Calculated properties

compound	symmetry	system	functional	remark	result
AgCuGeSeTe2	P21	-	LDA	doubtful: it includes the strain energy of another functional's geometry	E_form -0.04 eV per atom
ordered In0.2Ga0.8As	I-4	-	PET-OMAD-S (machine-learned potential)	-	E_form -0.28 eV per atom
ordered Sc0.5Al0.5N	P-4m2	-	PBEsol	-	lowest ω_opt(Γ) (< 0 if imaginary) 268.6 cm⁻¹; mean κ_lat (T = 300 K) 83.86 W m-1 K-1; lattice thermal conductivity κ⊥ (normal to c) at 300 K 96.66 W m-1 K-1; c-axis component of the lattice thermal conductivity tensor at 300 K 58.25 W m-1 K-1; direction-averaged lattice contribution to the thermal conductivity at 300 K with every element isotopically pure 83.92 W m-1 K-1
Ge5Si2C	Cmm2	-	MACE-MPA-0 (machine-learned potential)	-	E_form 0.22 eV per atom
Sc3PtIn2 intermetallic	P4/mmm	-	BLYP	-	atomic volume 22.2 A^3/atom
SrBi2O6 (strontium bismuth oxide)	P-31m	(10-10) in-plane biaxial strain of +1.5%	SCAN+rVV10	-	E_strain 2.122 meV atom⁻¹; mean in-plane stress (negative in compression) 1.663 GPa
PtS2Se2Sn	P-3m1	(0001) in-plane biaxial strain of -1%	r2SCAN+D3(BJ)	-	relative change in the (0001) interplanar spacing 1.387 %
GaAl3As3Sb	P3m1	+1.2% biaxial strain in the (0001) plane	PBEsol	without LO-TO splitting	highest optical phonon frequency at Γ 358 cm⁻¹
CsAgPtF6	P312	-	r2SCAN+D3(BJ)-ATM	doubtful: it includes the strain energy of another functional's geometry	E_form -1.89 eV per atom
In4AuSbAs4	Imm2	-	LDA	-	theoretical band gap Eg 0.00 eV
ordered ScIn0.5Ga0.5O3	P-3m1	pressure: 1.5 GPa	GW (G0W0@PBEsol)	-	theoretical min. direct gap 3.633 eV
VCu intermetallic	Pm-3m	lattice fixed to that of VRu	PET-OMat-S (machine-learned potential)	without LO-TO splitting	highest optical phonon frequency at Γ 189 cm⁻¹